DFT results

crystal; functional; Poisson's ratio (Voigt–Reuss–Hill average); longitudinal acoustic velocity (polycrystalline average) [km s⁻¹]; shear sound speed (polycrystalline) [km s⁻¹]; Debye temperature ΘD from the average sound velocity [K]
antiperovskite Sr3NSb; PBEsol; 0.178; 4.655; 2.912; 317.6